H₄PtSr₂ [I4/mmm, tetragonal] by LAK -> electron effective mass 0.43 m_e
Cd4SeSPo2 [I-4] by BLYP+SOC (remark: doubtful: the gap is so narrow that the bands may be crossed or inverted) -> calculated smallest direct gap 0.095 eV
Li₂Se₂Sr [P3̄m1, trigonal] by PET-OMat-S (machine-learned potential) -> shear modulus (Hill average) 25.94 GPa, Young's modulus (Hill average) 63.00 GPa, elastic constant C11 69.27 GPa, elastic constant C12 20.18 GPa, elastic constant C13 19.04 GPa, elastic constant C33 75.76 GPa
CGe₂Si₇ [R3m, rhombohedral] by DFT-PBEsol -> density of states within about 0.2 eV of the Fermi level 0.096 states/eV per atom
Co₄Fe₃Ge₂ [P3̄m1, trigonal] by PET-OMat-S (machine-learned potential) -> shear modulus (Hill average) 73.77 GPa, Young's modulus (Hill average) 193.3 GPa, elastic constant C11 303.6 GPa, elastic constant C12 122.9 GPa, elastic constant C13 91.78 GPa, elastic constant C33 307.5 GPa
NaO₄RbSe [I4̄, tetragonal] by SevenNet-0 (machine-learned potential) -> elastic constant C44 5.55 GPa, Poisson's ratio (Hill average) 0.369, longitudinal speed of sound in a polycrystal 3.394 km/s, transverse speed of sound in a polycrystal 1.546 km/s, elastic Debye temperature 183.7 K
In2Al2N3Sb [Pm] by PET-OMat-S (machine-learned potential) (remark: without LO-TO splitting) -> highest zone-center phonon 687 cm-1
Nb₆PdRh [Pm3̄, cubic] by DFT (LDA) -> volume 16.3 Å³/atom